Calculations on the (001) surface of rock-salt PbTe (space group Fm-3m) (9.7 Å film) with WC yield an ionization energy of 4.63 eV. Experimentally, PbTe (Fm-3m) has an ionisation energy of 5 eV (sum of gap and electron affinity).

With DFT-PBEsol, we obtain for the (100) face of white tin (tin) (14.6 Å slab) a N(E) within ~0.2 eV of EF of 0.576 states/eV per atom.

Calculations on the (110) face of γ-CuTi (space group #129) (8.8 Å slab) with DFT-PBE yield a mean nearest-neighbour distance of 2.560 Å, a slab thickness between the outermost nuclei of 6.572 Å and a shortest interatomic distance of 2.534 Å.

Calculations on the (001) face of rock-salt cadmium oxide (9.4 Å slab) with PET-OMAD-S (machine-learned potential) yield a surface energy γ of 0.64 J m⁻². Measurements on CdO (Fm-3m) find a mean surface energy of 0.5 J/m² (rough surface enthalpy from heat of dissolution of powder, heat of solution calorimetry).

Calculations on Ti_{Hf} in Hf2Li6O7 (space group #15) (1/4 substitution) with DFT-HSE06 yield a calculated widest DOS gap near the Fermi level EF of 4.753 eV and a calculated HOMO-LUMO gap of 4.753 eV.

Calculations on Li4Si2PN3 (space group #38) with DFT-PBEsol yield a hole eff. mass (directional harmonic avg.) of 0.895 mₑ and a highest Γ-point phonon frequency of the simulation cell of 1194 1/cm.

Calculations on Ru_{Ni} (q = 0) in NiRuGe4 (space group #166) (supercell size: 24 atoms) with revPBE yield a N(E) within ~0.4 eV of EF of 0.512 states/eV per atom.

Calculations on the (100) face of In2NAs (space group #31) (3.9 Å slab) with DFT-r2SCAN yield a CBM depth below vacuum of 3.53 eV.

Calculations on a film, in (11-20) orientation, of bismuth (Bi) (~9 Å thick, outermost Bi replaced by Sn) with DFT-PBEsol yield an E_vac − EF of 4.23 eV.

Calculations on ZrSnGeSiO8 (space group P-1) with rigid-ion Morse (force field) yield an isotropic shear modulus μ (Hill approximation) of 131.3 GPa, a polycrystalline Young's modulus (Hill) of 336.2 GPa and a highest Γ-point phonon frequency of the simulation cell of 956.3 1/cm.

Calculations on Zn_{Fe} in L12 FeNi3 (space group #221) (25% Zn-doped) with PW91 yield a N(E) within ~0.4 eV of EF of 0.883 states/eV per atom, a near-EF spin polarization of -48.74 %, a total spin moment ms of the cell of 14.83 μB and a maximum atom-resolved spin moment of 2.788 μB.

With HSE03, we obtain for the (10-10) face of B4 magnesium oxide (8.6 Å slab) a CBM depth below vacuum of 2.32 eV. As measured, MgO (Fm-3m) has an electron affinity of 1 eV.

Calculations on V_{Al} (q = 0) (site 1 of 2) in AlGaN2 (space group #8) (biaxial ε∥ = -3.6% in (100) ({0001} in hexagonal indices), 32 atoms/cell, μi from the pure elements) with r2SCAN+D4 (remark: doubtful: it includes the strain energy of another functional's geometry) yield a ΔEf of 9.34 eV.

With DFT-r2SCAN, we obtain for a neutral Hf-on-Mn antisite in MnHfO3 (space group R3c) (40-atom cell, from the pure elements) (remark: doubtful: it includes the strain energy of another functional's geometry) a ΔEf of 0.65 eV.

With PBE+D3(BJ), we obtain for a 2D sheet of beryllium chloride (BeCl2) (space group #164) (2 monolayers) an energy of cleavage of 0.23 J m⁻².

With PBE0@PBE, we obtain for the (10-10) face of wurtzite zinc sulfide (6.7 Å slab) a CBM depth below vacuum of 3.04 eV. Experimentally, ZnS (zincblende, F-43m) has an electron affinity of 3.9 eV.